DFT results

## zinc-blende AlP (F-43m), F on P's site, neutral, F relaxed off the site, like an interstitial beside a vacancy, 1e20 defects/cm³
PBEsol (partly with r²SCAN force constants) + T-matrix and Boltzmann transport results
remark: the same calculation in r2SCAN missed its lab check
⟨τph-def⁻¹⟩ at 1 THz (mass difference only): 0.0081 ns⁻¹
⟨τph-def⁻¹⟩ at 1.5 THz (mass difference only): 0.044 ns⁻¹
⟨τph-def⁻¹⟩ at 2 THz (mass difference only): 0.16 ns⁻¹
⟨τph-def⁻¹⟩ at 3 THz (mass difference only): 1.4 ns⁻¹
⟨τph-def⁻¹⟩ at 4 THz (mass difference only): 6.5 ns⁻¹
⟨τph-def⁻¹⟩ at 6 THz (mass difference only): 12 ns⁻¹

## periclase (MgO), K_{Mg} center, net charge -1 per defect, number density 1 x 10^20/cm^3, scattering by free charge carriers excluded
r²SCAN + T-matrix and Boltzmann transport results
remark: this method missed its lab check on dopants that give free carriers
⟨τph-def⁻¹⟩ at 2 THz (mass difference only): 0.036 ns⁻¹
⟨τph-def⁻¹⟩ at 3 THz (mass difference only): 0.22 ns⁻¹
⟨τph-def⁻¹⟩ at 4 THz (mass difference only): 0.88 ns⁻¹
⟨τph-def⁻¹⟩ at 6 THz (mass difference only): 12 ns⁻¹
⟨τph-def⁻¹⟩ at 8 THz (mass difference only): 48 ns⁻¹
⟨τph-def⁻¹⟩ at 12 THz (mass difference only): 11 ns⁻¹

## diamond cubic Si, Mo_{Si} center, neutral charge state, spin moment 2 μB, defect density 1×10²⁰ cm⁻³
PBEsol (partly with r²SCAN force constants) + T-matrix and Boltzmann transport results
remark: the same calculation in r2SCAN missed its lab check; leaves out scattering by the defect's spin or reorientation; from a small supercell, whose images affect the defect strongly
⟨τph-def⁻¹⟩ at 1 THz (mass difference only): 0.22 ns⁻¹
⟨τph-def⁻¹⟩ at 1.5 THz (mass difference only): 1.5 ns⁻¹
⟨τph-def⁻¹⟩ at 2 THz (mass difference only): 8.4 ns⁻¹
⟨τph-def⁻¹⟩ at 3 THz (mass difference only): 160 ns⁻¹
⟨τph-def⁻¹⟩ at 4 THz (mass difference only): 54 ns⁻¹
⟨τph-def⁻¹⟩ at 6 THz (mass difference only): 43 ns⁻¹

## zinc blende SiC, F_{C} center, net charge +3 per defect, number density 1 x 10^20/cm^3, scattering by free charge carriers excluded
HSE06 (partly with r²SCAN force constants) + T-matrix and Boltzmann transport results
remark: the same calculation in r2SCAN missed its lab check on dopants that give free carriers; rough, as a distortion around the defect is nearly unstable
⟨τph-def⁻¹⟩ at 2 THz (mass difference only): 0.0041 ns⁻¹
⟨τph-def⁻¹⟩ at 3 THz (mass difference only): 0.022 ns⁻¹
⟨τph-def⁻¹⟩ at 4 THz (mass difference only): 0.075 ns⁻¹
⟨τph-def⁻¹⟩ at 6 THz (mass difference only): 0.48 ns⁻¹
⟨τph-def⁻¹⟩ at 8 THz (mass difference only): 2.4 ns⁻¹
⟨τph-def⁻¹⟩ at 12 THz (mass difference only): 2.7 ns⁻¹

## bixbyite In2O3 (Ia-3), Be on In's site, C2-symmetric In site, charge -1, Be relaxed off the site, no free-carrier scattering, 1e20 defects/cm³
PBEsol (partly with r²SCAN force constants) + T-matrix and Boltzmann transport results
remark: the same calculation in r2SCAN missed its lab check on dopants that give free carriers
⟨τph-def⁻¹⟩ at 0.5 THz (mass difference only): 0.014 ns⁻¹
⟨τph-def⁻¹⟩ at 1 THz (mass difference only): 0.21 ns⁻¹
⟨τph-def⁻¹⟩ at 1.5 THz (mass difference only): 0.95 ns⁻¹
⟨τph-def⁻¹⟩ at 2 THz (mass difference only): 2.7 ns⁻¹
⟨τph-def⁻¹⟩ at 3 THz (mass difference only): 11 ns⁻¹
⟨τph-def⁻¹⟩ at 4 THz (mass difference only): 34 ns⁻¹

## diamond (C), Ir_{C} center, net charge +1 per defect, number density 1 x 10^20/cm^3, scattering by free charge carriers excluded
HSE06 (partly with r²SCAN force constants) + T-matrix and Boltzmann transport results
remark: the same calculation in r2SCAN missed its lab check on dopants that give free carriers; from a small supercell, whose images affect the defect strongly
⟨τph-def⁻¹⟩ at 4 THz (mass difference only): 28 ns⁻¹
⟨τph-def⁻¹⟩ at 6 THz (mass difference only): 1500 ns⁻¹
⟨τph-def⁻¹⟩ at 8 THz (mass difference only): 240 ns⁻¹
⟨τph-def⁻¹⟩ at 12 THz (mass difference only): 76 ns⁻¹
⟨τph-def⁻¹⟩ at 16 THz (mass difference only): 55 ns⁻¹
⟨τph-def⁻¹⟩ at 24 THz (mass difference only): 75 ns⁻¹

## zinc-blende BP (F-43m), Si on B's site, charge +1, no free-carrier scattering, 1e20 defects/cm³
HSE06 (partly with r²SCAN force constants) + T-matrix and Boltzmann transport results
remark: the same calculation in r2SCAN missed its lab check on dopants that give free carriers
⟨τph-def⁻¹⟩ at 1.5 THz (mass difference only): 0.011 ns⁻¹
⟨τph-def⁻¹⟩ at 2 THz (mass difference only): 0.035 ns⁻¹
⟨τph-def⁻¹⟩ at 3 THz (mass difference only): 0.20 ns⁻¹
⟨τph-def⁻¹⟩ at 4 THz (mass difference only): 0.77 ns⁻¹
⟨τph-def⁻¹⟩ at 6 THz (mass difference only): 8.5 ns⁻¹
⟨τph-def⁻¹⟩ at 8 THz (mass difference only): 27 ns⁻¹

## beta-Si3N4 (P63/m), Se on N's site, 2c (on the threefold axis) N site, charge +1, no free-carrier scattering, 1e20 defects/cm³
PBEsol (partly with r²SCAN force constants) + T-matrix and Boltzmann transport results
remark: the same calculation in r2SCAN missed its lab check on dopants that give free carriers; this method makes the pure crystal's conductivity far too high
⟨τph-def⁻¹⟩ at 2 THz (mass difference only): 1.1 ns⁻¹
⟨τph-def⁻¹⟩ at 3 THz (mass difference only): 8.6 ns⁻¹
⟨τph-def⁻¹⟩ at 4 THz (mass difference only): 52 ns⁻¹
⟨τph-def⁻¹⟩ at 6 THz (mass difference only): 110 ns⁻¹
⟨τph-def⁻¹⟩ at 8 THz (mass difference only): 60 ns⁻¹
⟨τph-def⁻¹⟩ at 12 THz (mass difference only): 54 ns⁻¹

## BN (F-43m), O on N's site, charge +1, no free-carrier scattering, 1e20 defects/cm³
HSE06 (partly with r²SCAN force constants) + T-matrix and Boltzmann transport results
remark: the same calculation in r2SCAN missed its lab check on dopants that give free carriers
⟨τph-def⁻¹⟩ at 3 THz (mass difference only): 0.00054 ns⁻¹
⟨τph-def⁻¹⟩ at 4 THz (mass difference only): 0.0017 ns⁻¹
⟨τph-def⁻¹⟩ at 6 THz (mass difference only): 0.0094 ns⁻¹
⟨τph-def⁻¹⟩ at 8 THz (mass difference only): 0.033 ns⁻¹
⟨τph-def⁻¹⟩ at 12 THz (mass difference only): 0.23 ns⁻¹
⟨τph-def⁻¹⟩ at 16 THz (mass difference only): 1.2 ns⁻¹

## rutile SnO2 (P4_2/mnm, tetragonal), Ge_{Sn} center, 1 × 10²⁰ neutral defects per cubic centimeter
r²SCAN + T-matrix and Boltzmann transport results
remark: this method missed its lab check
⟨τph-def⁻¹⟩ at 1.5 THz (mass difference only): 0.12 ns⁻¹
⟨τph-def⁻¹⟩ at 2 THz (mass difference only): 0.41 ns⁻¹
⟨τph-def⁻¹⟩ at 3 THz (mass difference only): 2.9 ns⁻¹
⟨τph-def⁻¹⟩ at 4 THz (mass difference only): 16 ns⁻¹
⟨τph-def⁻¹⟩ at 6 THz (mass difference only): 28 ns⁻¹
⟨τph-def⁻¹⟩ at 8 THz (mass difference only): 21 ns⁻¹

## Ge-I, Se_{Ge} center, 1 × 10²⁰ neutral defects per cubic centimeter
r²SCAN + T-matrix and Boltzmann transport results
remark: this method missed its lab check; rough, as its electronic state depends on the k-points; sensitive to a small gap between the defect's levels
⟨τph-def⁻¹⟩ at 0.5 THz (mass difference only): 8.4e-05 ns⁻¹
⟨τph-def⁻¹⟩ at 1 THz (mass difference only): 0.0015 ns⁻¹
⟨τph-def⁻¹⟩ at 1.5 THz (mass difference only): 0.011 ns⁻¹
⟨τph-def⁻¹⟩ at 2 THz (mass difference only): 0.097 ns⁻¹
⟨τph-def⁻¹⟩ at 3 THz (mass difference only): 0.25 ns⁻¹
⟨τph-def⁻¹⟩ at 4 THz (mass difference only): 0.10 ns⁻¹

## wurtzite AlN, Mn_{Al} center, neutral charge state, spin moment 4 μB, defect density 1×10²⁰ cm⁻³
PBEsol (partly with r²SCAN force constants) + T-matrix and Boltzmann transport results
remark: the same calculation in r2SCAN missed its lab check; leaves out scattering by the defect's spin or reorientation; sensitive to a small gap between the defect's levels
⟨τph-def⁻¹⟩ at 2 THz (mass difference only): 0.16 ns⁻¹
⟨τph-def⁻¹⟩ at 3 THz (mass difference only): 0.99 ns⁻¹
⟨τph-def⁻¹⟩ at 4 THz (mass difference only): 4.3 ns⁻¹
⟨τph-def⁻¹⟩ at 6 THz (mass difference only): 64 ns⁻¹
⟨τph-def⁻¹⟩ at 8 THz (mass difference only): 46 ns⁻¹
⟨τph-def⁻¹⟩ at 12 THz (mass difference only): 36 ns⁻¹

## wurtzite GaN (P63mc), Hg on Ga's site, charge -1, no free-carrier scattering, 1e20 defects/cm³
PBEsol (partly with r²SCAN force constants) + T-matrix and Boltzmann transport results
remark: the same calculation in r2SCAN missed its lab check on dopants that give free carriers; from a small supercell, whose images affect the defect strongly
⟨τph-def⁻¹⟩ at 1 THz (mass difference only): 0.20 ns⁻¹
⟨τph-def⁻¹⟩ at 1.5 THz (mass difference only): 1.3 ns⁻¹
⟨τph-def⁻¹⟩ at 2 THz (mass difference only): 6.4 ns⁻¹
⟨τph-def⁻¹⟩ at 3 THz (mass difference only): 140 ns⁻¹
⟨τph-def⁻¹⟩ at 4 THz (mass difference only): 58 ns⁻¹
⟨τph-def⁻¹⟩ at 6 THz (mass difference only): 32 ns⁻¹

## α-Al2O3, Sn_{Al} center, net charge +1 per defect, number density 1 x 10^20/cm^3, scattering by free charge carriers excluded
HSE06 (partly with r²SCAN force constants) + T-matrix and Boltzmann transport results
remark: the same calculation in r2SCAN missed its lab check on dopants that give free carriers
⟨τph-def⁻¹⟩ at 2 THz (mass difference only): 1.2 ns⁻¹
⟨τph-def⁻¹⟩ at 3 THz (mass difference only): 11 ns⁻¹
⟨τph-def⁻¹⟩ at 4 THz (mass difference only): 99 ns⁻¹
⟨τph-def⁻¹⟩ at 6 THz (mass difference only): 140 ns⁻¹
⟨τph-def⁻¹⟩ at 8 THz (mass difference only): 76 ns⁻¹
⟨τph-def⁻¹⟩ at 12 THz (mass difference only): 41 ns⁻¹

## wurtzite ZnO, Be_{Zn} center, 1 × 10²⁰ neutral defects per cubic centimeter
HSE06 (partly with r²SCAN force constants) + T-matrix and Boltzmann transport results
remark: the same calculation in r2SCAN missed its lab check
⟨τph-def⁻¹⟩ at 1.5 THz (mass difference only): 0.50 ns⁻¹
⟨τph-def⁻¹⟩ at 2 THz (mass difference only): 1.4 ns⁻¹
⟨τph-def⁻¹⟩ at 3 THz (mass difference only): 8.6 ns⁻¹
⟨τph-def⁻¹⟩ at 4 THz (mass difference only): 28 ns⁻¹

## zinc blende Ge0.5Si0.5 (F-43m, cubic), N_{Ge} center, chemically ordered cell, 1E20 defects/cc, each of charge -1, N relaxes away from the substitutional site, carrier scattering of phonons omitted
r²SCAN + T-matrix and Boltzmann transport results
remark: this method missed its lab check on dopants that give free carriers; the real, disordered material conducts heat much less well; its structure depends on the supercell's size
⟨τph-def⁻¹⟩ at 0.5 THz (mass difference only): 0.0062 ns⁻¹
⟨τph-def⁻¹⟩ at 1 THz (mass difference only): 0.098 ns⁻¹
⟨τph-def⁻¹⟩ at 1.5 THz (mass difference only): 0.50 ns⁻¹
⟨τph-def⁻¹⟩ at 2 THz (mass difference only): 1.7 ns⁻¹
⟨τph-def⁻¹⟩ at 3 THz (mass difference only): 14 ns⁻¹
⟨τph-def⁻¹⟩ at 4 THz (mass difference only): 55 ns⁻¹

## zinc blende GaP, Ta_{Ga} center, neutral charge state, spin moment 2 μB, defect density 1×10²⁰ cm⁻³
r²SCAN + T-matrix and Boltzmann transport results
remark: this method missed its lab check; leaves out scattering by the defect's spin or reorientation
⟨τph-def⁻¹⟩ at 0.5 THz (mass difference only): 0.025 ns⁻¹
⟨τph-def⁻¹⟩ at 1 THz (mass difference only): 0.56 ns⁻¹
⟨τph-def⁻¹⟩ at 1.5 THz (mass difference only): 6.0 ns⁻¹
⟨τph-def⁻¹⟩ at 2 THz (mass difference only): 85 ns⁻¹
⟨τph-def⁻¹⟩ at 3 THz (mass difference only): 41 ns⁻¹

## zinc-blende GaAs (F-43m), Zn on Ga's site, charge -1, no free-carrier scattering, 1e20 defects/cm³
r²SCAN + T-matrix and Boltzmann transport results
remark: this method missed its lab check on dopants that give free carriers; the change in the bonds probably reaches beyond the atoms calculated
⟨τph-def⁻¹⟩ at 0.5 THz (mass difference only): 4.3e-05 ns⁻¹
⟨τph-def⁻¹⟩ at 1 THz (mass difference only): 0.00084 ns⁻¹
⟨τph-def⁻¹⟩ at 1.5 THz (mass difference only): 0.0066 ns⁻¹
⟨τph-def⁻¹⟩ at 2 THz (mass difference only): 0.054 ns⁻¹
⟨τph-def⁻¹⟩ at 3 THz (mass difference only): 0.18 ns⁻¹
⟨τph-def⁻¹⟩ at 4 THz (mass difference only): 0.029 ns⁻¹

## monoclinic Ga2O3, Co_{Ga} center, octahedral Ga site, neutral charge state, defect concentration 1 × 10²⁰ cm⁻³
PBEsol (partly with r²SCAN force constants) + T-matrix and Boltzmann transport results
remark: the same calculation in r2SCAN missed its lab check; the longest shear waves are probably too slow
⟨τph-def⁻¹⟩ at 1 THz (mass difference only): 0.0022 ns⁻¹

## zinc blende InP, Pb_{In} center, net charge +1 per defect, number density 1 x 10^20/cm^3, scattering by free charge carriers excluded
PBEsol (partly with r²SCAN force constants) + T-matrix and Boltzmann transport results
remark: the same calculation in r2SCAN missed its lab check on dopants that give free carriers
⟨τph-def⁻¹⟩ at 0.5 THz (mass difference only): 0.044 ns⁻¹
⟨τph-def⁻¹⟩ at 1 THz (mass difference only): 1.7 ns⁻¹
⟨τph-def⁻¹⟩ at 1.5 THz (mass difference only): 42 ns⁻¹
⟨τph-def⁻¹⟩ at 2 THz (mass difference only): 16 ns⁻¹
⟨τph-def⁻¹⟩ at 3 THz (mass difference only): 2.4 ns⁻¹

## zinc blende InAs (F-43m, cubic), Ca_{In} center, net charge -1 per defect, number density 1 x 10^20/cm^3, scattering by free charge carriers excluded
HSE06 (partly with r²SCAN force constants) + T-matrix and Boltzmann transport results
remark: the same calculation in r2SCAN missed its lab check on dopants that give free carriers
⟨τph-def⁻¹⟩ at 0.5 THz (mass difference only): 0.023 ns⁻¹
⟨τph-def⁻¹⟩ at 1 THz (mass difference only): 0.48 ns⁻¹
⟨τph-def⁻¹⟩ at 1.5 THz (mass difference only): 4.9 ns⁻¹
⟨τph-def⁻¹⟩ at 2 THz (mass difference only): 31 ns⁻¹

## rhombohedral GaInZnO4 (R3m, rhombohedral), Mg_{In} center, ordered cell, defect charge -1, defect density 1e20 cm⁻³, scattering by free carriers not included
HSE06 (partly with r²SCAN force constants) + T-matrix and Boltzmann transport results
remark: the same calculation in r2SCAN missed its lab check on dopants that give free carriers; the real, disordered material conducts heat much less well
⟨τph-def⁻¹⟩ at 0.5 THz (mass difference only): 0.0087 ns⁻¹
⟨τph-def⁻¹⟩ at 1 THz (mass difference only): 0.13 ns⁻¹
⟨τph-def⁻¹⟩ at 1.5 THz (mass difference only): 0.64 ns⁻¹
⟨τph-def⁻¹⟩ at 2 THz (mass difference only): 1.5 ns⁻¹
⟨τph-def⁻¹⟩ at 3 THz (mass difference only): 12 ns⁻¹
⟨τph-def⁻¹⟩ at 4 THz (mass difference only): 27 ns⁻¹

## wurtzite BeO (P63mc), Hf on Be's site, charge +2, no free-carrier scattering, 1e20 defects/cm³
r²SCAN + T-matrix and Boltzmann transport results
remark: this method missed its lab check on dopants that give free carriers; rough, as an atom is too loosely held to be harmonic
⟨τph-def⁻¹⟩ at 3 THz (mass difference only): 180 ns⁻¹
⟨τph-def⁻¹⟩ at 4 THz (mass difference only): 610 ns⁻¹
⟨τph-def⁻¹⟩ at 6 THz (mass difference only): 74 ns⁻¹
⟨τph-def⁻¹⟩ at 8 THz (mass difference only): 46 ns⁻¹
⟨τph-def⁻¹⟩ at 12 THz (mass difference only): 47 ns⁻¹
⟨τph-def⁻¹⟩ at 16 THz (mass difference only): 56 ns⁻¹

## wurtzite InN (P6_3mc, hexagonal), Sn_{In} center, net charge +1 per defect, number density 1 x 10^20/cm^3, scattering by free charge carriers excluded
PBEsol (partly with r²SCAN force constants) + T-matrix and Boltzmann transport results
remark: the same calculation in r2SCAN missed its lab check on dopants that give free carriers; the host's gap nearly or wholly closes in this functional
⟨τph-def⁻¹⟩ at 0.5 THz (mass difference only): 2.5e-05 ns⁻¹
⟨τph-def⁻¹⟩ at 1 THz (mass difference only): 0.00042 ns⁻¹
⟨τph-def⁻¹⟩ at 1.5 THz (mass difference only): 0.0025 ns⁻¹
⟨τph-def⁻¹⟩ at 2 THz (mass difference only): 0.010 ns⁻¹
⟨τph-def⁻¹⟩ at 3 THz (mass difference only): 0.096 ns⁻¹
⟨τph-def⁻¹⟩ at 4 THz (mass difference only): 0.11 ns⁻¹

## zinc blende AlAs (F-43m, cubic), Sb_{Al} center, net charge +2 per defect, number density 1 x 10^20/cm^3, scattering by free charge carriers excluded
HSE06 (partly with r²SCAN force constants) + T-matrix and Boltzmann transport results
remark: the same calculation in r2SCAN missed its lab check on dopants that give free carriers; from a small supercell, whose images affect the defect strongly
⟨τph-def⁻¹⟩ at 0.5 THz (mass difference only): 0.027 ns⁻¹
⟨τph-def⁻¹⟩ at 1 THz (mass difference only): 0.59 ns⁻¹
⟨τph-def⁻¹⟩ at 1.5 THz (mass difference only): 5.7 ns⁻¹
⟨τph-def⁻¹⟩ at 2 THz (mass difference only): 60 ns⁻¹
⟨τph-def⁻¹⟩ at 3 THz (mass difference only): 43 ns⁻¹
⟨τph-def⁻¹⟩ at 4 THz (mass difference only): 31 ns⁻¹

## monoclinic HfO2, W_{Hf} center, net charge +2 per defect, number density 1 x 10^20/cm^3, scattering by free charge carriers excluded
HSE06 (partly with r²SCAN force constants) + T-matrix and Boltzmann transport results
remark: the same calculation in r2SCAN missed its lab check on dopants that give free carriers; the change in the bonds probably reaches beyond the atoms calculated; the host's anharmonic force constants fit less well than usual
⟨τph-def⁻¹⟩ at 1.5 THz (mass difference only): 0.0012 ns⁻¹
⟨τph-def⁻¹⟩ at 2 THz (mass difference only): 0.0047 ns⁻¹
⟨τph-def⁻¹⟩ at 3 THz (mass difference only): 0.044 ns⁻¹
⟨τph-def⁻¹⟩ at 4 THz (mass difference only): 0.13 ns⁻¹
⟨τph-def⁻¹⟩ at 6 THz (mass difference only): 0.16 ns⁻¹
⟨τph-def⁻¹⟩ at 8 THz (mass difference only): 0.061 ns⁻¹

## rutile GeO2, As_{Ge} center, net charge +1 per defect, number density 1 x 10^20/cm^3, scattering by free charge carriers excluded
HSE06 (partly with r²SCAN force constants) + T-matrix and Boltzmann transport results
remark: the same calculation in r2SCAN missed its lab check on dopants that give free carriers; the change in the bonds probably reaches beyond the atoms calculated
⟨τph-def⁻¹⟩ at 1.5 THz (mass difference only): 0.00016 ns⁻¹
⟨τph-def⁻¹⟩ at 2 THz (mass difference only): 0.00053 ns⁻¹
⟨τph-def⁻¹⟩ at 3 THz (mass difference only): 0.0034 ns⁻¹
⟨τph-def⁻¹⟩ at 4 THz (mass difference only): 0.019 ns⁻¹
⟨τph-def⁻¹⟩ at 6 THz (mass difference only): 0.17 ns⁻¹
⟨τph-def⁻¹⟩ at 8 THz (mass difference only): 0.12 ns⁻¹